orthorhombic Si4TaTi3 (No. 47), Ag at the Ti position (site 1 of 3), substituted fraction x = 1/12 | GGA-PBE | unit cell dimension a: 3.649 Å | unit cell dimension b: 4.424 Å | cell parameter along the c axis: 7.493 Å | average distance from the impurity site to the 12 nearest atoms: 2.876 Å | change in cell volume per atom: 0.921 %
LiFeP (P4/nmm), Cu substituting for Li, 12.5% Cu | r2SCAN meta-GGA | unit cell dimension a: 3.662 Å | cell parameter along the c axis: 5.743 Å | average distance from the impurity site to the 9 nearest atoms: 2.704 Å | change in cell volume per atom: -2.159 %
hexagonal KMo3Se3 (No. 176), Cl at the Se position, substituted fraction x = 1/12 | r2SCAN meta-GGA | unit cell dimension a: 9.171 Å | cell parameter along the c axis: 4.487 Å | average distance from the impurity site to the 4 nearest atoms: 2.668 Å | change in cell volume per atom: -0.196 %
luzonite-type In0.25Ga0.75N | GGA-PBE | unit cell dimension a: 4.675 Å
In3Ga2Sb5 (C2) | GGA-PBEsol | unit cell dimension a: 14.17 Å | unit cell dimension b: 6.361 Å | cell parameter along the c axis: 10.03 Å | calculated density: 5.656 g/cc | ⟨d_NN⟩: 2.703 Å | cell angle beta (conventional cell): 134.8 °
rhombohedral F3In (No. 166) | GGA-PBEsol | unit cell dimension a: 5.861 Å | cell parameter along the c axis: 7.183 Å | calculated density: 4.005 g/cc | ⟨d_NN⟩: 2.073 Å | mean bond length at the In site for 6-fold coordination: 2.073 Å; vs experiment: F3In (hexagonal, R-3c): density = 4.39 g/cm³ (298 K)
tetragonal AgNaSe (No. 129) | DFT-LDA | unit cell dimension a: 4.132 Å | cell parameter along the c axis: 7.096 Å
PdPtCd4Mg2 (Pmm2) | GGA-PBE | unit cell dimension a: 3.142 Å | unit cell dimension b: 4.692 Å | cell parameter along the c axis: 10.25 Å | calculated density: 8.791 g/cc | ⟨d_NN⟩: 2.862 Å | mean bond length at the Mg site for 12-fold coordination: 2.985 Å
tetragonal NbO4W (No. 113) | GGA-PBEsol | unit cell dimension a: 4.921 Å | cell parameter along the c axis: 5.621 Å | calculated density: 8.313 g/cc | ⟨d_NN⟩: 1.992 Å | shortest interatomic contact: 1.941 Å
GaNi2Zn, (110) thin film, with a thickness of about 8 Å | GGA-PBEsol | unit cell dimension a: 4.041 Å | unit cell dimension b: 5.724 Å | ⟨d_NN⟩: 2.420 Å | distance between the outermost atomic planes: 6.483 Å
rock salt AsY (No. 225), P at the As position, substituted fraction x = 1/16 | r2SCAN meta-GGA | unit cell dimension a: 5.816 Å | average distance from the impurity site to the 6 nearest atoms: 2.878 Å | change in cell volume per atom: -0.451 %
CeO2 (I41/amd) | DFT-LDA | unit cell dimension a: 4.230 Å | cell parameter along the c axis: 11.61 Å
BV, (001) thin film, with a thickness of about 9 Å | GGA-PBE | unit cell dimension a: 3.054 Å | unit cell dimension b: 8.050 Å | ⟨d_NN⟩: 1.977 Å | distance between the outermost atomic planes: 7.320 Å
Mg2InB6 (Cmmm) | GGA-PBEsol | unit cell dimension a: 3.118 Å | unit cell dimension b: 5.393 Å | cell parameter along the c axis: 10.66 Å | calculated density: 4.230 g/cc | ⟨d_NN⟩: 2.036 Å | mean bond length at the In site for 12-fold coordination: 2.612 Å
tetragonal Ga5W2 (No. 127) | GGA-PBEsol | unit cell dimension a: 9.078 Å | cell parameter along the c axis: 2.702 Å | calculated density: 10.68 g/cc | ⟨d_NN⟩: 2.683 Å | shortest interatomic contact: 2.675 Å; vs experiment: a = 8.948, c = 2.674 Å (Hg5Mn2 type, tetragonal, synthesised at 77 kbar)
WS2, Br substituting for S in a sheet, 1 in 24 | GGA-PBEsol | unit cell dimension a: 3.147 Å | distance between the outermost atomic planes: 3.445 Å | average distance from the impurity site to the 3 nearest atoms: 2.633 Å | ΔA_atom/A_atom: 0.100 %